DFT results

Crystal  Space group  Case  Method  Remark  V/N [A^3/atom]
Ga2AlSb3  No. 156  -  PET-MAD-S 1.6 (machine-learned potential)  -  29
SnZnO2  Cm  at 12 GPa  DFT (r2SCAN)  doubtful: this method may have relaxed the cell to another structure than the given one  13
CaZrPd4Bi2  No. 166  -  PET-MAD-S 1.6 (machine-learned potential)  -  21
H2TaNbO6  No. 148  -  MACE-MPA-0 (machine-learned potential)  -  9